DFT results

With DFT-PBEsol, we obtain for Ta2BP (P6_3/mmc) a DOS near EF (about ±0.4 eV) of 0.228 states/eV per atom.
With r²SCAN+SOC, we obtain for Zn replacing Al (next to 6 Al and 8 Ru) in intermetallic Ru3PtAl4 (Pmmm) (site fraction 1/16) a DOS near EF (about ±0.4 eV) of 0.536 states/eV per atom.
Calculations on intermetallic NiCo4 (I4/mmm) with DFT-r2SCAN yield a DOS near EF (about ±0.4 eV) of 0.861 states/eV per atom, a spin polarization near the Fermi level of -70.77 % and a maximum local spin moment of 1.901 μB.
Calculations on neutral B at an interstitial site in intermetallic Sc2HfIr9 (P4/mmm) (24-atom supercell) with r²SCAN+D3(BJ) yield a DOS near EF (about ±0.4 eV) of 0.694 states/eV per atom.
With DFT-HSE06, we obtain for Sb replacing Si in lanthanum copper silicide (LaCu6Si2) (P4/mmm) (x_Sb = 25%) a DOS near EF (about ±0.4 eV) of 0.294 states/eV per atom.
With HSE06+D3(BJ), we obtain for a neutral Se-on-Te antisite defect (site 1 of 2) in Nb2SSeTe2 (P3m1) (24-atom supercell) (remark: doubtful: the cells may differ in a second way, such as a distortion that only some of them made, so their differences needn't come from the stated change) a DOS near EF (about ±0.4 eV) of 0.421 states/eV per atom.
With r²SCAN+D3(BJ), we obtain for Hf3Si2 (P4/mbm) a DOS near EF (about ±0.4 eV) of 0.612 states/eV per atom.
With WC, we obtain for NbRhAs2 (Pnma) a DOS near EF (about ±0.4 eV) of 0.498 states/eV per atom.